DFT results

Ta(HN(CH3)2)(N(CH3)2)4(NH2) adsorbed on N-terminated ε-TaN(10-11) was studied in rev-vdW-DF2, where its shortest bond from adsorbate N to surface Ta equals 2.18 Å, its longest Ta-N bond length within the adsorbate equals 2.42 Å and its longest C-N bond length within the adsorbate equals 1.48 Å.